Computed values

| Formula | Functional | Remark | Thermochemical threshold at 0 K [eV] |
|---|---|---|---|
| gas-phase ion-pair formation e⁻ + ZrPhCl3 → ZrCl3⁻ + Ph⁺ + e⁻ | PBE0-D3(BJ)//ωB97X-D3(BJ) | not checked against measurements; a ground state's spin is unsure | 10.32 |